| formula | space group | system | method | cell length a [angstrom] | unit-cell parameter b [angstrom] | unit-cell edge length c [angstrom] | mean dopant–neighbour distance over the 12 closest atoms [angstrom] | lattice volume change on a per-atom basis [%] |
|---|---|---|---|---|---|---|---|---|
| Ni3Nb | Pmmn | Fe_Nb center, sublattice concentration 1/8 | DFT (PBEsol) | 4.166 | 5.044 | 4.472 | 2.522 | -1.304 |